Within r2SCAN, GdPd2In in Fm-3m is found to have a Fermi-level DOS projected onto Gd 5d orbitals (per eV per Gd atom) of 0.64, a Fermi-level DOS projected onto Gd 4f orbitals (per eV per Gd atom) of 0.021, a Fermi-level DOS projected onto Pd 4d orbitals (per eV per Pd atom) of 0.23, a Fermi-level DOS projected onto In 5s orbitals (per eV per In atom) of 0.045 and a Fermi-level DOS projected onto In 5p orbitals (per eV per In atom) of 0.68.

Within r2SCAN+rVV10, ordered Ba0.5Ca0.5Sb2 in Pm is found to have a Fermi-level DOS projected onto Ba 5d orbitals (per eV per Ba atom) of 0.045, a Fermi-level DOS projected onto Ca 3d orbitals (per eV per Ca atom) of 0.037, a Fermi-level DOS projected onto Sb 5s orbitals (per eV per Sb atom) of 0.006 and a Fermi-level DOS projected onto Sb 5p orbitals (per eV per Sb atom) of 0.049.

Within r2SCAN, CrMn4Ru in C2 is found to have a Fermi-level DOS projected onto Cr 3d orbitals (per eV per Cr atom) of 0.51, a Fermi-level DOS projected onto Mn 3d orbitals (per eV per Mn atom) of 0.45 and a Fermi-level DOS projected onto Ru 4d orbitals (per eV per Ru atom) of 0.78.

Within r2SCAN, Ta2Ni in Fmmm is found to have a Fermi-level DOS projected onto Ta 5d orbitals (per eV per Ta atom) of 0.83 and a Fermi-level DOS projected onto Ni 3d orbitals (per eV per Ni atom) of 0.52.

Within r2SCAN, YSc2P3 in Immm is found to have a Fermi-level DOS projected onto Y 4d orbitals (per eV per Y atom) of 0.10, a Fermi-level DOS projected onto Sc 3d orbitals (per eV per Sc atom) of 0.10 and a Fermi-level DOS projected onto P 3p orbitals (per eV per P atom) of 0.080.

Within r2SCAN, Ta3Pt4 in I4/mmm is found to have a Fermi-level DOS projected onto Ta 5d orbitals (per eV per Ta atom) of 0.52 and a Fermi-level DOS projected onto Pt 5d orbitals (per eV per Pt atom) of 0.16.

Within r2SCAN, Zr4Ir7Si6 in Im-3m is found to have a Fermi-level DOS projected onto Zr 4d orbitals (per eV per Zr atom) of 0.35, a Fermi-level DOS projected onto Ir 5d orbitals (per eV per Ir atom) of 0.20 and a Fermi-level DOS projected onto Si 3p orbitals (per eV per Si atom) of 0.078.

Y5Co in C2/m was studied in r2SCAN, where its Fermi-level DOS projected onto Y 4d orbitals (per eV per Y atom) equals 0.65 and its Fermi-level DOS projected onto Co 3d orbitals (per eV per Co atom) equals 0.24.

Within r2SCAN, Sc2VFe3 in P63/mmc is found to have a Fermi-level DOS projected onto Sc 3d orbitals (per eV per Sc atom) of 0.55, a Fermi-level DOS projected onto V 3d orbitals (per eV per V atom) of 0.94 and a Fermi-level DOS projected onto Fe 3d orbitals (per eV per Fe atom) of 0.49.

Within r2SCAN, Ta3MnFe2 in Cmmm is found to have a Fermi-level DOS projected onto Ta 5d orbitals (per eV per Ta atom) of 0.48, a Fermi-level DOS projected onto Mn 3d orbitals (per eV per Mn atom) of 0.37 and a Fermi-level DOS projected onto Fe 3d orbitals (per eV per Fe atom) of 0.54.

Sc4Pt2Al in R-3m was studied in r2SCAN, where its Fermi-level DOS projected onto Sc 3d orbitals (per eV per Sc atom) equals 0.76, its Fermi-level DOS projected onto Pt 5d orbitals (per eV per Pt atom) equals 0.10 and its Fermi-level DOS projected onto Al 3p orbitals (per eV per Al atom) equals 0.19.

Within r2SCAN, ScPdIn2 in I4/mmm is found to have a Fermi-level DOS projected onto Sc 3d orbitals (per eV per Sc atom) of 1.09, a Fermi-level DOS projected onto Pd 4d orbitals (per eV per Pd atom) of 0.31, a Fermi-level DOS projected onto In 5s orbitals (per eV per In atom) of 0.062 and a Fermi-level DOS projected onto In 5p orbitals (per eV per In atom) of 0.41.

Within r2SCAN, Zr8Pd3Ag in P4/mmm is found to have a Fermi-level DOS projected onto Zr 4d orbitals (per eV per Zr atom) of 0.59, a Fermi-level DOS projected onto Pd 4d orbitals (per eV per Pd atom) of 0.25 and a Fermi-level DOS projected onto Ag 4d orbitals (per eV per Ag atom) of 0.038.

Within r2SCAN, Sc4Pd3Zn2 in C2/m is found to have a Fermi-level DOS projected onto Sc 3d orbitals (per eV per Sc atom) of 0.75, a Fermi-level DOS projected onto Pd 4d orbitals (per eV per Pd atom) of 0.12 and a Fermi-level DOS projected onto Zn 3d orbitals (per eV per Zn atom) of 0.009.

Within r2SCAN, Ag2ZnAl in Cm is found to have a Fermi-level DOS projected onto Ag 4d orbitals (per eV per Ag atom) of 0.038, a Fermi-level DOS projected onto Zn 3d orbitals (per eV per Zn atom) of 0.006 and a Fermi-level DOS projected onto Al 3p orbitals (per eV per Al atom) of 0.31.

SrNiIn3 in I4mm was studied in r2SCAN, where its Fermi-level DOS projected onto Sr 4d orbitals (per eV per Sr atom) equals 0.49, its Fermi-level DOS projected onto Ni 3d orbitals (per eV per Ni atom) equals 0.61, its Fermi-level DOS projected onto In 5s orbitals (per eV per In atom) equals 0.051 and its Fermi-level DOS projected onto In 5p orbitals (per eV per In atom) equals 0.40.

Within r2SCAN, Ca2YSnN in P4/mmm is found to have a Fermi-level DOS projected onto Ca 3d orbitals (per eV per Ca atom) of 0.018, a Fermi-level DOS projected onto Y 4d orbitals (per eV per Y atom) of 0.057, a Fermi-level DOS projected onto Sn 5s orbitals (per eV per Sn atom) of 0.001, a Fermi-level DOS projected onto Sn 5p orbitals (per eV per Sn atom) of 0.056 and a Fermi-level DOS projected onto N 2p orbitals (per eV per N atom) of 0.007.

Within r2SCAN, W2Ga5 in P4/mbm is found to have a Fermi-level DOS projected onto W 5d orbitals (per eV per W atom) of 0.90, a Fermi-level DOS projected onto Ga 4s orbitals (per eV per Ga atom) of 0.022 and a Fermi-level DOS projected onto Ga 4p orbitals (per eV per Ga atom) of 0.14.

Within r2SCAN, TiMn5Rh6 in Cmmm is found to have a Fermi-level DOS projected onto Ti 3d orbitals (per eV per Ti atom) of 0.22, a Fermi-level DOS projected onto Mn 3d orbitals (per eV per Mn atom) of 0.41 and a Fermi-level DOS projected onto Rh 4d orbitals (per eV per Rh atom) of 0.52.

Sc5Zr3N8 in R-3m was studied in r2SCAN, where its Fermi-level DOS projected onto Sc 3d orbitals (per eV per Sc atom) equals 0.27, its Fermi-level DOS projected onto Zr 4d orbitals (per eV per Zr atom) equals 0.42 and its Fermi-level DOS projected onto N 2p orbitals (per eV per N atom) equals 0.073.

AgAu4Zn2Si in R-3m was studied in r2SCAN, where its Fermi-level DOS projected onto Ag 4d orbitals (per eV per Ag atom) equals 0.040, its Fermi-level DOS projected onto Au 5d orbitals (per eV per Au atom) equals 0.084, its Fermi-level DOS projected onto Zn 3d orbitals (per eV per Zn atom) equals 0.005 and its Fermi-level DOS projected onto Si 3p orbitals (per eV per Si atom) equals 0.42.

Ba8Sr2Zn in Immm was studied in r2SCAN, where its Fermi-level DOS projected onto Ba 5d orbitals (per eV per Ba atom) equals 0.75, its Fermi-level DOS projected onto Sr 4d orbitals (per eV per Sr atom) equals 0.47 and its Fermi-level DOS projected onto Zn 3d orbitals (per eV per Zn atom) equals 0.004.

BaSrIn2Ge2 in P-3m1 was studied in r2SCAN, where its Fermi-level DOS projected onto Ba 5d orbitals (per eV per Ba atom) equals 0.60, its Fermi-level DOS projected onto Sr 4d orbitals (per eV per Sr atom) equals 0.37, its Fermi-level DOS projected onto In 5s orbitals (per eV per In atom) equals 0.047, its Fermi-level DOS projected onto In 5p orbitals (per eV per In atom) equals 0.29, its Fermi-level DOS projected onto Ge 4s orbitals (per eV per Ge atom) equals 0.013 and its Fermi-level DOS projected onto Ge 4p orbitals (per eV per Ge atom) equals 0.25.

Ca2Pt3AlGe4 in P-4m2 was studied in r2SCAN, where its Fermi-level DOS projected onto Ca 3d orbitals (per eV per Ca atom) equals 0.29, its Fermi-level DOS projected onto Pt 5d orbitals (per eV per Pt atom) equals 0.30, its Fermi-level DOS projected onto Al 3p orbitals (per eV per Al atom) equals 0.16, its Fermi-level DOS projected onto Ge 4s orbitals (per eV per Ge atom) equals 0.065 and its Fermi-level DOS projected onto Ge 4p orbitals (per eV per Ge atom) equals 0.41.

Cr2CoPd9 in P4/mmm was studied in r2SCAN, where its Fermi-level DOS projected onto Cr 3d orbitals (per eV per Cr atom) equals 1.36, its Fermi-level DOS projected onto Co 3d orbitals (per eV per Co atom) equals 1.66 and its Fermi-level DOS projected onto Pd 4d orbitals (per eV per Pd atom) equals 1.05.

Within r2SCAN, Fe2MoAl in P4/mmm is found to have a Fermi-level DOS projected onto Fe 3d orbitals (per eV per Fe atom) of 0.76, a Fermi-level DOS projected onto Mo 4d orbitals (per eV per Mo atom) of 0.76 and a Fermi-level DOS projected onto Al 3p orbitals (per eV per Al atom) of 0.15.

Within r2SCAN, Zr2Fe3Ga4 in Fmmm is found to have a Fermi-level DOS projected onto Zr 4d orbitals (per eV per Zr atom) of 0.57, a Fermi-level DOS projected onto Fe 3d orbitals (per eV per Fe atom) of 0.29, a Fermi-level DOS projected onto Ga 4s orbitals (per eV per Ga atom) of 0.027 and a Fermi-level DOS projected onto Ga 4p orbitals (per eV per Ga atom) of 0.19.

Within r2SCAN, CaPd2Ga2 in I4/mmm is found to have a Fermi-level DOS projected onto Ca 3d orbitals (per eV per Ca atom) of 0.35, a Fermi-level DOS projected onto Pd 4d orbitals (per eV per Pd atom) of 0.26, a Fermi-level DOS projected onto Ga 4s orbitals (per eV per Ga atom) of 0.045 and a Fermi-level DOS projected onto Ga 4p orbitals (per eV per Ga atom) of 0.51.

Within r2SCAN, Cu5In in P4/mmm is found to have a Fermi-level DOS projected onto Cu 3d orbitals (per eV per Cu atom) of 0.10, a Fermi-level DOS projected onto In 5s orbitals (per eV per In atom) of 0.094 and a Fermi-level DOS projected onto In 5p orbitals (per eV per In atom) of 0.34.

La3Sb2Se in Fddd was studied in r2SCAN+rVV10, where its Fermi-level DOS projected onto La 5d orbitals (per eV per La atom) equals 0.49, its Fermi-level DOS projected onto La 4f orbitals (per eV per La atom) equals 0.084, its Fermi-level DOS projected onto Sb 5s orbitals (per eV per Sb atom) equals 0.002, its Fermi-level DOS projected onto Sb 5p orbitals (per eV per Sb atom) equals 0.081 and its Fermi-level DOS projected onto Se 4p orbitals (per eV per Se atom) equals 0.044.

CaY5Ag4 in P4/mmm was studied in r2SCAN, where its Fermi-level DOS projected onto Ca 3d orbitals (per eV per Ca atom) equals 0.63, its Fermi-level DOS projected onto Y 4d orbitals (per eV per Y atom) equals 0.90 and its Fermi-level DOS projected onto Ag 4d orbitals (per eV per Ag atom) equals 0.056.

Within r2SCAN+rVV10, NiCoTe4 in C2/m is found to have a Fermi-level DOS projected onto Ni 3d orbitals (per eV per Ni atom) of 0.24, a Fermi-level DOS projected onto Co 3d orbitals (per eV per Co atom) of 0.30, a Fermi-level DOS projected onto Te 5s orbitals (per eV per Te atom) of 0.013 and a Fermi-level DOS projected onto Te 5p orbitals (per eV per Te atom) of 0.36.